Within r²SCAN, AlGa₂In₂Sb₅ (space group C222) is found to have a mean electron effective mass of 0.03 m_e.
Within r2SCAN+D3(BJ)-ATM, C₁₆H₁₂N₈O₂ (space group P1̄) (remark: doubtful) is found to have a mean electron effective mass of 4.98 m_e.